Calculated properties

In experiments on HgTe (zincblende, F-43m), the band gap is 0.0 eV (298 K, zero-gap, direct).
Task: estimate the rSCAN result for rock-salt HgTe (space group Fm-3m) (started as rocksalt).
Answer: calculated E<sub>gap</sub> 0.00 eV